DFT results

| formula | space group | method | offset of the lowest direct gap above the band gap computed with DD-r²SCANH [eV] |
|---|---|---|---|
| monoclinic cadmium tetraphosphide | P2₁/c | DD-r2SCANH with spin-orbit coupling | 0.19 |